1. Sr2LaTaO6 [Pmm2], at 2 GPa: DFT (PBEsol) (remark: doubtful) hole mass (harmonic mean over directions) 2.826 m_e